Calculated properties

- C₅H₅NO₃S in P2₁/c, No. 14, P = 4 GPa: r²SCAN+D3(BJ) conduction-band effective mass 1.70 m_e